First-principles data

Task: estimate the r²SCAN result for titanium tungsten carbide (TiW4C5) (P6_3/mmc).
Answer: average volume per atom 10.3 Å³ per atom

Q: What does r²SCAN give for Al4Nb4Si7C14 (P3m1)?
A: The average volume per atom is 10.9 Å³ per atom.